MgGa2GeN4 in Pmn2_1 was studied in HSE06, where its computed bandgap equals 3.63 eV. Within HSEsol, Tl5NdS4 in C2/m (remark: 4f levels left out) is found to have a computed bandgap of 0.96 eV. Cu2GeSeS2 in Cc was studied in r²SCAN, where its atomic volume equals 19.3 A^3/atom. YZr4N6 in Cmcm was studied in r²SCAN, where its density equals 6.36 g/cm3, its energy relative to competing phases equals -22 meV per atom, its E_coh equals 6.97 eV atom⁻¹ and its DOS(EF) equals 0.11 per eV per atom.